Relaxed structures from a DFT study of these cases:
- the reaction Al(SCH3)2* + F* + CH3SH(g) → Al(SCH3)3* + HF(g) at a top Al atom (originally bonded to 3 F and 3 O) on fluorinated α-Al2O3(0001), with 10.2 F per nm²
- the reaction Al(SCH3)3* → Al vacancy + Al(SCH3)3(g) at a top Al atom (originally bonded to 3 F and 3 O) on fluorinated α-Al2O3(0001), with 10.2 F per nm²
- the reaction Al* + 3 F* → Al vacancy + AlF3(g) at a top Al atom (originally bonded to 3 F and 3 O) on fluorinated α-Al2O3(0001), with 10.2 F per nm²
- the reaction Al* + 3 F* + 3 CH3SH(g) → Al vacancy + Al(SCH3)3(g) + 3 HF(g) at a top Al atom (originally bonded to 3 F and 3 O) on fluorinated α-Al2O3(0001), with 10.2 F per nm²
- a top Al atom (originally bonded to 3 F and 3 O) carrying 2 SCH3 (the surface has 2 F fewer) on fluorinated α-Al2O3(0001), with 10.2 F per nm²
- a top Al atom (originally bonded to 3 F and 3 O) carrying 3 SCH3 (the surface has 3 F fewer) on fluorinated α-Al2O3(0001), with 10.2 F per nm²

They can include metastable forms and reference structures, such as a clean host or a free molecule. Learned potentials proposed many of the starting structures, and made any amorphous part.

A slab (Al56C3F25H9O70S3), relaxed in r2SCAN+rVV10 with the first 42 atoms held:
166
Lattice="12.5758 0 0 -6.2879 10.891 0 0 0 30" pbc="T T F"
F 8.126 1.446 6.001
F 3.639 3.002 6.001
F -0.848 4.56 6
F 7.23 6.113 6.001
F 2.74 7.672 6
F -1.755 9.225 6
F 6.331 10.783 6
Al 0.031 0.167 7.603
Al 8.114 1.724 7.604
Al 3.624 3.28 7.603
Al -0.867 4.836 7.604
Al 7.217 6.391 7.604
Al 2.726 7.947 7.604
Al -1.766 9.503 7.603
F 8.436 0.029 8.319
F 3.944 1.584 8.319
F -0.547 3.14 8.318
F 7.538 4.697 8.318
F 3.046 6.253 8.318
F -1.445 7.808 8.318
F 6.639 9.364 8.318
O 11.106 0.622 8.385
O 1.325 1.072 8.357
O 6.614 2.178 8.385
O 9.409 2.628 8.357
O 2.123 3.734 8.385
O 4.918 4.184 8.357
O -2.368 5.29 8.385
O 0.427 5.74 8.357
O 5.716 6.846 8.385
O -4.065 7.295 8.357
O 1.225 8.402 8.385
O 4.02 8.852 8.357
O -3.267 9.957 8.384
O -0.472 10.407 8.357
Al 5.508 1.033 9.221
Al 1.017 2.589 9.221
Al 9.102 4.145 9.221
Al 4.61 5.701 9.221
Al 0.118 7.257 9.221
Al -4.372 8.813 9.221
Al 3.712 10.369 9.221
Al 10.75 2.025 9.533
Al 6.246 3.578 9.544
Al 1.767 5.136 9.543
Al -2.723 6.699 9.54
Al 5.359 8.25 9.534
Al 0.857 9.802 9.549
Al 2.666 0.469 9.553
O 8.716 5.571 10.45
O 4.288 0.108 10.5
O 6.807 0.525 10.494
O 9.611 0.901 10.452
O -0.201 1.661 10.462
O 2.327 2.075 10.501
O 5.108 2.453 10.481
O 7.879 3.223 10.457
O 10.407 3.635 10.48
O 0.63 4.006 10.462
O 3.392 4.773 10.473
O 5.915 5.192 10.48
O -1.105 6.339 10.472
O 1.419 6.75 10.484
O 4.219 7.124 10.451
O 6.989 7.898 10.453
O -3.06 8.309 10.507
O -0.281 8.681 10.486
O 2.487 9.445 10.462
O 5.017 9.858 10.48
O -4.756 10.233 10.473
Al 0.016 0.005 11.289
Al 8.102 1.569 11.277
Al 3.6 3.123 11.338
Al -0.879 4.675 11.28
Al 7.205 6.245 11.264
Al 2.711 7.785 11.283
Al -1.785 9.346 11.354
Al 0.887 2.564 11.825
Al 8.977 4.146 11.795
Al 4.48 5.702 11.808
Al -0.023 7.249 11.837
Al -4.497 8.821 11.832
Al 3.58 10.36 11.797
Al 5.362 1.031 11.852
O 8.363 0.163 12.616
O 11.14 0.505 12.604
O 1.094 0.91 12.65
O 6.642 2.09 12.63
O 9.169 2.49 12.626
O -0.639 3.227 12.64
O 2.175 3.604 12.627
O 7.477 4.834 12.6
O -2.324 5.175 12.609
O 0.195 5.573 12.628
O 2.96 6.372 12.609
O 5.765 6.757 12.583
O 8.294 7.159 12.636
O 1.255 8.299 12.63
O 3.778 8.711 12.629
O 6.547 9.466 12.647
O 3.886 1.698 12.741
O 4.7 4.044 12.661
O -1.499 7.917 12.735
O -3.208 9.844 12.678
O -0.691 10.254 12.698
Al 6.349 3.747 13.498
Al 1.835 5.229 13.508
Al 0.971 9.941 13.509
Al 2.737 0.559 13.643
Al 10.777 2.099 13.551
Al -2.654 6.771 13.608
Al 5.381 8.341 13.564
Al 7.083 6.281 13.837
Al 7.93 1.584 13.882
Al -1.045 4.621 13.86
Al 2.547 7.761 13.889
Al 6.149 10.885 13.869
Al 3.46 3.094 13.999
Al -1.922 9.307 14.019
O 5.991 5.147 14.65
O 6.879 0.41 14.712
O -0.499 1.488 14.745
O 2.25 1.966 14.731
O 7.633 3.113 14.721
O 10.412 3.494 14.71
O 3.114 4.685 14.714
O 1.457 6.596 14.679
O 6.711 7.752 14.743
O -3.117 8.159 14.739
O 2.248 9.295 14.726
O 5.029 9.753 14.718
F 9.497 1.012 14.783
F 0.491 4.089 14.823
F 8.622 5.682 14.778
O -1.361 6.091 14.775
F 4.129 7.223 14.762
F -4.88 10.347 14.822
O -2.246 10.839 14.869
Al 0.757 2.408 15.514
Al 8.932 4 15.483
Al 4.487 5.467 15.475
Al -4.601 8.657 15.503
Al 3.529 10.212 15.488
Al 0.044 6.636 15.699
Al 5.491 0.515 15.825
S 4.93 2.77 15.892
S -0.422 8.792 15.986
F 0.684 2.548 17.138
H 2.988 3.583 17.093
F 8.9 4.277 17.093
F 4.449 5.837 17.07
F 0.191 5.86 17.142
H -2.192 7.518 17.095
F -4.654 8.923 17.117
F 3.485 10.488 17.096
H 3.127 1.801 17.221
C 3.665 2.742 17.22
C -1.663 8.447 17.296
H -2.366 9.271 17.365
H 8.044 1.429 17.602
H 6.791 2.664 17.92
S 5.878 0.381 18.018
H 4.226 2.853 18.144
C 7.159 1.675 18.188
H -1.083 8.375 18.212
H 7.446 1.679 19.238

A slab (Al56C3F25H9O70S3), relaxed in r2SCAN+rVV10 with the first 42 atoms held:
166
Lattice="12.5758 0 0 -6.2879 10.891 0 0 0 30" pbc="T T F"
F 8.126 1.446 6.001
F 3.639 3.002 6.001
F -0.848 4.56 6
F 7.23 6.113 6.001
F 2.74 7.672 6
F -1.755 9.225 6
F 6.331 10.783 6
Al 0.031 0.167 7.603
Al 8.114 1.724 7.604
Al 3.624 3.28 7.603
Al -0.867 4.836 7.604
Al 7.217 6.391 7.604
Al 2.726 7.947 7.604
Al -1.766 9.503 7.603
F 8.436 0.029 8.319
F 3.944 1.584 8.319
F -0.547 3.14 8.318
F 7.538 4.697 8.318
F 3.046 6.253 8.318
F -1.445 7.808 8.318
F 6.639 9.364 8.318
O 11.106 0.622 8.385
O 1.325 1.072 8.357
O 6.614 2.178 8.385
O 9.409 2.628 8.357
O 2.123 3.734 8.385
O 4.918 4.184 8.357
O -2.368 5.29 8.385
O 0.427 5.74 8.357
O 5.716 6.846 8.385
O -4.065 7.295 8.357
O 1.225 8.402 8.385
O 4.02 8.852 8.357
O -3.267 9.957 8.384
O -0.472 10.407 8.357
Al 5.508 1.033 9.221
Al 1.017 2.589 9.221
Al 9.102 4.145 9.221
Al 4.61 5.701 9.221
Al 0.118 7.257 9.221
Al -4.372 8.813 9.221
Al 3.712 10.369 9.221
Al 2.667 0.47 9.55
Al 10.749 2.026 9.535
Al 6.249 3.578 9.549
Al 1.766 5.136 9.54
Al -2.729 6.694 9.545
Al 5.362 8.25 9.532
Al 0.858 9.805 9.546
O 4.222 7.124 10.447
O 4.29 0.111 10.493
O 6.808 0.528 10.501
O 9.611 0.902 10.455
O -0.197 1.662 10.46
O 2.33 2.08 10.499
O 5.116 2.454 10.484
O 7.875 3.221 10.47
O 10.406 3.633 10.477
O 0.629 4.008 10.461
O 3.391 4.775 10.468
O 5.914 5.191 10.481
O 8.708 5.564 10.464
O -1.107 6.336 10.473
O 1.418 6.751 10.481
O 6.988 7.892 10.457
O -3.06 8.305 10.504
O -0.283 8.68 10.482
O 2.486 9.449 10.454
O 5.019 9.862 10.476
O -4.754 10.232 10.467
Al 0.022 0.006 11.285
Al 8.104 1.571 11.296
Al 3.612 3.127 11.329
Al -0.887 4.667 11.275
Al 7.195 6.236 11.283
Al 2.717 7.79 11.264
Al -1.787 9.353 11.337
Al 0.891 2.567 11.819
Al 8.946 4.143 11.824
Al 4.48 5.693 11.809
Al -0.027 7.248 11.828
Al -4.498 8.808 11.824
Al 3.587 10.372 11.792
Al 5.374 1.04 11.857
O 8.373 0.165 12.62
O 11.151 0.512 12.605
O 1.101 0.912 12.642
O 9.184 2.487 12.637
O -0.628 3.23 12.635
O 2.17 3.619 12.625
O -2.329 5.166 12.618
O 0.196 5.579 12.628
O 2.955 6.375 12.602
O 5.759 6.751 12.591
O 8.288 7.146 12.637
O 1.248 8.304 12.618
O 3.777 8.722 12.605
O 6.554 9.47 12.635
O 3.882 1.697 12.72
O 6.649 2.08 12.671
O 4.688 4.056 12.665
O 7.44 4.813 12.656
O -1.502 7.907 12.731
O -3.21 9.836 12.658
O -0.691 10.25 12.694
Al 1.837 5.237 13.515
Al 5.389 8.354 13.538
Al 0.978 9.942 13.495
Al 2.743 0.56 13.63
Al 10.796 2.105 13.555
Al 6.303 3.71 13.649
Al -2.661 6.756 13.607
Al 12.451 0.003 13.866
Al 7.943 1.583 13.914
Al -1.018 4.63 13.85
Al 7.067 6.262 13.856
Al 2.536 7.779 13.852
Al 3.434 3.119 13.958
Al -1.938 9.283 13.98
O 6.905 0.365 14.733
O 2.26 1.968 14.711
O 10.479 3.499 14.728
O 3.136 4.697 14.739
O 5.957 5.185 14.745
O 1.473 6.609 14.678
F 4.13 7.29 14.685
O 6.712 7.76 14.73
O -3.113 8.147 14.735
O 2.255 9.291 14.717
O 5.042 9.758 14.701
F 9.517 1.002 14.799
O -0.474 1.493 14.757
O 7.744 3.127 14.75
F 0.526 4.103 14.808
F 8.635 5.691 14.795
O -1.346 6.095 14.775
F -4.874 10.344 14.813
O -2.262 10.791 14.845
Al 0.792 2.414 15.521
S 5.06 2.593 15.487
Al 9.015 4.024 15.501
Al 4.424 5.642 15.468
Al -4.599 8.658 15.492
Al 3.544 10.197 15.475
Al 0.061 6.634 15.699
Al 5.479 0.374 15.813
S -0.423 8.783 16.037
C 4.839 3.484 17.042
F 4.317 6.263 16.988
F 0.833 2.599 17.141
H 3.844 3.923 17.101
F 8.947 4.306 17.113
F 0.203 5.854 17.14
H -2.176 7.439 17.079
F -4.658 8.906 17.109
F 3.526 10.426 17.094
H 5.636 4.21 17.196
C -1.679 8.378 17.312
H -2.407 9.179 17.382
H 7.251 2.23 17.46
H 4.898 2.701 17.804
H 8.069 0.71 17.909
S 5.647 0.453 18.037
C 7.233 1.369 18.13
H -1.119 8.303 18.241
H 7.328 1.734 19.151

A slab (Al56C3F25H9O70S3), relaxed in r2SCAN+rVV10 with the first 42 atoms held:
166
Lattice="12.5758 0 0 -6.2879 10.891 0 0 0 30" pbc="T T F"
F 8.126 1.446 6.001
F 3.639 3.002 6.001
F -0.848 4.56 6
F 7.23 6.113 6.001
F 2.74 7.672 6
F -1.755 9.225 6
F 6.331 10.783 6
Al 0.031 0.167 7.603
Al 8.114 1.724 7.604
Al 3.624 3.28 7.603
Al -0.867 4.836 7.604
Al 7.217 6.391 7.604
Al 2.726 7.947 7.604
Al -1.766 9.503 7.603
F 8.436 0.029 8.319
F 3.944 1.584 8.319
F -0.547 3.14 8.318
F 7.538 4.697 8.318
F 3.046 6.253 8.318
F -1.445 7.808 8.318
F 6.639 9.364 8.318
O 11.106 0.622 8.385
O 1.325 1.072 8.357
O 6.614 2.178 8.385
O 9.409 2.628 8.357
O 2.123 3.734 8.385
O 4.918 4.184 8.357
O -2.368 5.29 8.385
O 0.427 5.74 8.357
O 5.716 6.846 8.385
O -4.065 7.295 8.357
O 1.225 8.402 8.385
O 4.02 8.852 8.357
O -3.267 9.957 8.384
O -0.472 10.407 8.357
Al 5.508 1.033 9.221
Al 1.017 2.589 9.221
Al 9.102 4.145 9.221
Al 4.61 5.701 9.221
Al 0.118 7.257 9.221
Al -4.372 8.813 9.221
Al 3.712 10.369 9.221
Al 2.663 0.471 9.549
Al 10.747 2.023 9.536
Al 6.247 3.578 9.547
Al 1.767 5.137 9.544
Al -2.723 6.696 9.537
Al 5.358 8.25 9.536
Al 0.863 9.804 9.547
O 8.715 5.569 10.449
O 4.289 0.11 10.492
O 6.805 0.525 10.498
O 9.606 0.897 10.46
O -0.202 1.661 10.461
O 2.327 2.076 10.499
O 5.108 2.454 10.484
O 7.876 3.22 10.463
O 10.406 3.633 10.477
O 0.629 4.007 10.461
O 3.393 4.776 10.474
O 5.915 5.193 10.483
O -1.103 6.342 10.467
O 1.421 6.753 10.488
O 4.222 7.124 10.455
O 6.992 7.895 10.456
O -3.058 8.307 10.497
O -0.274 8.683 10.48
O 2.486 9.445 10.467
O 5.016 9.857 10.477
O -4.759 10.233 10.466
Al 0.01 0.004 11.284
Al 8.099 1.565 11.292
Al 3.598 3.127 11.339
Al -0.882 4.677 11.275
Al 7.208 6.241 11.27
Al 2.716 7.787 11.294
Al -1.779 9.345 11.314
Al 0.886 2.57 11.823
Al 8.975 4.14 11.797
Al 4.482 5.706 11.815
Al -0.009 7.25 11.836
Al -4.502 8.818 11.822
Al 3.567 10.358 11.81
Al 5.36 1.035 11.852
O 8.342 0.152 12.644
O 11.136 0.5 12.607
O 1.091 0.914 12.644
O 6.632 2.084 12.648
O 9.163 2.483 12.627
O -0.643 3.223 12.633
O 2.174 3.61 12.626
O 7.481 4.835 12.606
O -2.322 5.173 12.597
O 0.195 5.573 12.623
O 2.961 6.374 12.619
O 5.776 6.76 12.593
O 8.31 7.164 12.639
O 1.259 8.301 12.644
O 3.788 8.71 12.633
O 6.552 9.469 12.639
O -3.218 9.854 12.645
O 3.88 1.702 12.733
O 4.703 4.048 12.665
O -1.491 7.925 12.715
O -0.695 10.255 12.699
Al 10.772 2.096 13.548
Al 6.349 3.75 13.511
Al 1.825 5.236 13.524
Al 2.721 0.572 13.632
Al -2.635 6.773 13.597
Al 5.401 8.343 13.569
Al 0.958 9.916 13.577
Al -1.045 4.613 13.849
Al 7.1 6.286 13.849
Al 7.906 1.566 13.905
Al 2.549 7.759 13.902
Al -1.941 9.347 13.918
Al 6.164 10.887 13.864
Al 3.458 3.104 13.996
O -0.499 1.486 14.741
O 2.249 1.971 14.727
O 7.632 3.108 14.724
O 10.412 3.493 14.707
O 3.117 4.696 14.713
O 6.001 5.158 14.659
O 1.44 6.607 14.694
O 6.766 7.771 14.747
O -3.03 8.177 14.736
O 2.295 9.304 14.736
O 5.064 9.751 14.721
O 6.859 0.394 14.77
F 9.495 1.017 14.788
F 0.497 4.081 14.8
F 8.632 5.685 14.788
O -1.365 6.083 14.751
F 4.146 7.229 14.766
F -4.856 10.346 14.807
O -2.256 10.828 14.833
Al 0.755 2.408 15.516
Al 8.932 3.996 15.486
Al 4.492 5.474 15.475
Al -4.522 8.659 15.517
Al 3.575 10.232 15.475
Al -0.001 6.616 15.719
Al 5.419 0.491 15.844
S 4.921 2.77 15.881
S -0.509 8.711 16.204
H 2.964 3.665 17.011
H 1.737 8.037 16.958
F 0.679 2.528 17.141
F 8.865 4.218 17.102
F 0.247 5.704 17.072
F 4.442 5.858 17.067
F -4.532 8.922 17.126
F 3.551 10.529 17.085
C 3.64 2.835 17.199
H 3.109 1.893 17.256
C 0.994 8.772 17.266
H 1.411 9.769 17.259
H 7.853 1.289 18.041
H 6.652 2.599 17.954
S 5.582 0.381 18.057
H 4.191 3.011 18.118
H 0.626 8.538 18.261
C 6.879 1.629 18.395
H 6.926 1.738 19.477

A slab (Al56C3F25H9O70S3), relaxed in r2SCAN+rVV10 with the first 42 atoms held:
166
Lattice="12.5758 0 0 -6.2879 10.891 0 0 0 30" pbc="T T F"
F 8.126 1.446 6.001
F 3.639 3.002 6.001
F -0.848 4.56 6
F 7.23 6.113 6.001
F 2.74 7.672 6
F -1.755 9.225 6
F 6.331 10.783 6
Al 0.031 0.167 7.603
Al 8.114 1.724 7.604
Al 3.624 3.28 7.603
Al -0.867 4.836 7.604
Al 7.217 6.391 7.604
Al 2.726 7.947 7.604
Al -1.766 9.503 7.603
F 8.436 0.029 8.319
F 3.944 1.584 8.319
F -0.547 3.14 8.318
F 7.538 4.697 8.318
F 3.046 6.253 8.318
F -1.445 7.808 8.318
F 6.639 9.364 8.318
O 11.106 0.622 8.385
O 1.325 1.072 8.357
O 6.614 2.178 8.385
O 9.409 2.628 8.357
O 2.123 3.734 8.385
O 4.918 4.184 8.357
O -2.368 5.29 8.385
O 0.427 5.74 8.357
O 5.716 6.846 8.385
O -4.065 7.295 8.357
O 1.225 8.402 8.385
O 4.02 8.852 8.357
O -3.267 9.957 8.384
O -0.472 10.407 8.357
Al 5.508 1.033 9.221
Al 1.017 2.589 9.221
Al 9.102 4.145 9.221
Al 4.61 5.701 9.221
Al 0.118 7.257 9.221
Al -4.372 8.813 9.221
Al 3.712 10.369 9.221
Al 2.663 0.471 9.548
Al 10.746 2.023 9.538
Al 6.247 3.578 9.547
Al 1.768 5.137 9.544
Al -2.723 6.696 9.536
Al 5.358 8.25 9.535
Al 0.863 9.805 9.548
O 8.716 5.569 10.449
O 4.289 0.11 10.491
O 6.804 0.526 10.5
O 9.603 0.897 10.462
O -0.203 1.661 10.46
O 2.327 2.076 10.5
O 5.108 2.454 10.484
O 7.876 3.219 10.464
O 10.406 3.633 10.478
O 0.629 4.007 10.461
O 3.393 4.776 10.474
O 5.916 5.193 10.482
O -1.102 6.342 10.468
O 1.422 6.754 10.488
O 4.222 7.124 10.455
O 6.992 7.894 10.455
O -3.058 8.307 10.495
O -0.273 8.683 10.479
O 2.485 9.445 10.468
O 5.015 9.857 10.476
O -4.76 10.234 10.464
Al 0.009 0.003 11.282
Al 8.097 1.565 11.298
Al 3.6 3.127 11.339
Al -0.882 4.678 11.276
Al 7.209 6.24 11.269
Al 2.718 7.788 11.293
Al -1.779 9.345 11.309
Al 0.887 2.572 11.822
Al 8.976 4.138 11.798
Al 4.484 5.706 11.814
Al -0.008 7.251 11.837
Al -4.504 8.817 11.818
Al 3.561 10.359 11.813
Al 5.361 1.034 11.853
O 11.135 0.501 12.606
O 1.091 0.915 12.643
O 9.163 2.483 12.628
O -0.641 3.223 12.634
O 2.176 3.61 12.627
O 7.482 4.835 12.607
O -2.32 5.172 12.597
O 0.198 5.573 12.626
O 2.963 6.375 12.618
O 5.777 6.76 12.592
O 8.31 7.165 12.638
O 1.257 8.301 12.649
O 3.789 8.71 12.631
O 6.552 9.469 12.636
O -3.221 9.855 12.638
O 8.336 0.151 12.653
O 3.881 1.701 12.732
O 6.631 2.083 12.653
O 4.705 4.048 12.665
O -1.493 7.923 12.712
O -0.698 10.255 12.701
Al 10.77 2.097 13.547
Al 6.351 3.751 13.516
Al 1.833 5.235 13.521
Al 2.717 0.575 13.625
Al -2.635 6.77 13.597
Al 5.402 8.344 13.566
Al 0.951 9.913 13.594
Al -1.042 4.612 13.85
Al 7.103 6.286 13.846
Al 7.9 1.563 13.916
Al 2.551 7.762 13.901
Al -1.947 9.348 13.905
Al 6.162 10.888 13.86
Al 3.468 3.102 13.999
O -0.498 1.487 14.74
O 2.253 1.972 14.727
O 7.639 3.112 14.725
O 10.415 3.494 14.706
O 3.125 4.695 14.711
O 6.004 5.161 14.66
O 1.451 6.602 14.697
O 6.769 7.772 14.746
O -3.027 8.176 14.734
O 2.304 9.307 14.736
O 5.067 9.75 14.716
O 6.844 0.396 14.784
F 9.494 1.016 14.793
F 0.498 4.082 14.811
F 8.638 5.688 14.78
O -1.359 6.084 14.753
F 4.15 7.231 14.763
F -4.86 10.347 14.805
O -2.274 10.821 14.827
Al 0.757 2.405 15.514
Al 8.939 3.997 15.49
Al 4.495 5.482 15.473
Al -4.52 8.664 15.506
Al 3.584 10.234 15.479
Al 0.008 6.612 15.715
Al 5.386 0.478 15.852
S 4.94 2.765 15.887
S -0.46 8.73 16.138
H 2.964 3.684 16.971
H 1.756 8.083 16.976
F 0.688 2.508 17.142
F 8.9 4.253 17.099
F 0.245 5.741 17.095
F 4.434 5.868 17.064
F -4.513 8.938 17.117
F 3.584 10.513 17.09
C 3.646 2.868 17.19
C 1.006 8.825 17.248
H 1.418 9.824 17.24
H 3.115 1.926 17.264
S 5.553 0.475 18.072
H 4.19 3.07 18.107
H 0.61 8.604 18.237
H -1.801 9.189 18.427
H -2.991 10.498 18.444
C -1.984 10.215 18.741
H -1.901 10.282 19.824

A slab (Al56C3F25H9O70S3), relaxed in r2SCAN+rVV10 with the first 42 atoms held:
166
Lattice="12.5758 0 0 -6.2879 10.891 0 0 0 30" pbc="T T F"
F 8.126 1.446 6.001
F 3.639 3.002 6.001
F -0.848 4.56 6
F 7.23 6.113 6.001
F 2.74 7.672 6
F -1.755 9.225 6
F 6.331 10.783 6
Al 0.031 0.167 7.603
Al 8.114 1.724 7.604
Al 3.624 3.28 7.603
Al -0.867 4.836 7.604
Al 7.217 6.391 7.604
Al 2.726 7.947 7.604
Al -1.766 9.503 7.603
F 8.436 0.029 8.319
F 3.944 1.584 8.319
F -0.547 3.14 8.318
F 7.538 4.697 8.318
F 3.046 6.253 8.318
F -1.445 7.808 8.318
F 6.639 9.364 8.318
O 11.106 0.622 8.385
O 1.325 1.072 8.357
O 6.614 2.178 8.385
O 9.409 2.628 8.357
O 2.123 3.734 8.385
O 4.918 4.184 8.357
O -2.368 5.29 8.385
O 0.427 5.74 8.357
O 5.716 6.846 8.385
O -4.065 7.295 8.357
O 1.225 8.402 8.385
O 4.02 8.852 8.357
O -3.267 9.957 8.384
O -0.472 10.407 8.357
Al 5.508 1.033 9.221
Al 1.017 2.589 9.221
Al 9.102 4.145 9.221
Al 4.61 5.701 9.221
Al 0.118 7.257 9.221
Al -4.372 8.813 9.221
Al 3.712 10.369 9.221
Al 2.668 0.476 9.544
Al 10.751 2.029 9.539
Al 6.247 3.58 9.55
Al 1.769 5.134 9.546
Al -2.728 6.694 9.538
Al 5.359 8.248 9.539
Al 0.868 9.808 9.538
O 4.299 0.108 10.471
O 6.818 0.518 10.488
O 9.612 0.905 10.471
O -0.206 1.672 10.461
O 2.324 2.083 10.489
O 5.121 2.451 10.482
O 7.879 3.228 10.466
O 10.408 3.647 10.489
O 0.628 4.012 10.474
O 3.386 4.779 10.465
O 5.919 5.194 10.477
O 8.714 5.57 10.476
O -1.11 6.335 10.466
O 1.421 6.753 10.483
O 4.221 7.124 10.464
O 6.99 7.887 10.464
O -3.064 8.302 10.486
O -0.269 8.685 10.47
O 2.496 9.443 10.465
O 5.019 9.864 10.483
O -4.753 10.237 10.463
Al 0.028 0.018 11.285
Al 8.084 1.571 11.289
Al 3.602 3.121 11.338
Al -0.881 4.681 11.294
Al 7.188 6.23 11.295
Al 2.713 7.779 11.292
Al -1.784 9.351 11.284
Al 0.9 2.601 11.837
Al 8.951 4.169 11.814
Al 4.461 5.688 11.822
Al -0.002 7.249 11.806
Al -4.488 8.806 11.815
Al 3.594 10.354 11.796
Al 5.369 1.047 11.856
O 11.18 0.494 12.619
O 1.073 0.957 12.644
O 6.698 2.04 12.65
O 9.197 2.522 12.623
O 2.19 3.609 12.65
O 4.698 4.057 12.623
O 0.192 5.608 12.617
O 5.763 6.736 12.611
O -1.5 7.923 12.647
O 1.281 8.297 12.617
O 3.799 8.703 12.639
O 6.569 9.468 12.61
O -3.188 9.849 12.611
O 8.392 0.142 12.652
O 3.854 1.667 12.673
O -0.637 3.226 12.669
O 7.452 4.807 12.677
O -2.333 5.152 12.695
O 2.956 6.358 12.662
O 8.309 7.144 12.651
O -0.671 10.285 12.703
Al 10.772 2.066 13.463
Al 5.44 8.34 13.541
Al 0.963 9.889 13.524
Al 2.659 0.543 13.597
Al 6.257 3.656 13.63
Al 1.816 5.199 13.645
Al -2.638 6.814 13.578
Al 8.063 1.594 13.894
Al -0.931 4.676 13.897
Al 7.072 6.25 13.88
Al 2.594 7.777 13.884
Al -1.877 9.338 13.873
Al 6.23 10.843 13.893
Al 3.509 3.088 13.967
F 7.002 0.399 14.709
F 5.09 2.735 14.728
O 7.664 3.1 14.747
F 0.591 4.279 14.706
O 1.474 6.689 14.743
O 6.782 7.783 14.712
O -3.002 8.233 14.718
O 5.056 9.721 14.69
F -2.237 10.808 14.733
O 9.633 1.166 14.834
O 2.449 1.94 14.792
O 10.547 3.486 14.843
O 3.192 4.654 14.777
O 5.997 5.138 14.764
O -1.329 6.192 14.774
F 4.145 7.243 14.821
F -0.334 8.83 14.82
O 2.269 9.316 14.754
O -4.827 10.5 14.835
O -0.419 1.423 14.945
F 8.643 5.686 14.906
Al 3.565 10.323 15.34
Al 8.931 4.017 15.436
Al -4.532 8.802 15.435
Al 4.479 5.552 15.506
Al -0.031 7.111 15.508
Al 1.235 1.405 15.908
Al 10.893 2.057 16.179
H 7.317 1.983 17.019
F 4.494 5.816 17.13
F -0.054 7.357 17.127
F -4.554 8.626 17.077
F 1.706 0.588 17.287
S 0.1 3.068 17.253
S 10.256 0.074 17.471
S 9.264 3.389 17.536
H 5.159 8.862 17.63
H 6.296 10.23 17.714
C 7.704 2.49 17.9
C 5.325 9.859 18.029
H 6.98 3.219 18.254
H 7.931 1.773 18.684
H 0.49 1.471 19.024
C 0.061 2.467 18.972
H 5.273 9.831 19.114
H -0.968 2.474 19.325
H 0.652 3.158 19.568
